## BiCa4Cl2P (space group P2/m)
HSE06 results
average distance from Cl to its 6 nearest neighbors: 3.188 Å

## ordered Rb0.5K0.5TlBr0.5Cl1.5 (space group Pm)
HSE06 results
average distance from Cl to its 6 nearest neighbors: 3.278 Å
average distance from Br to its 6 nearest neighbors: 3.344 Å

## sodium gallium chloride Na4GaCl5 (space group C2/m)
r²SCAN results
average distance from Cl to its 6 nearest neighbors: 2.856 Å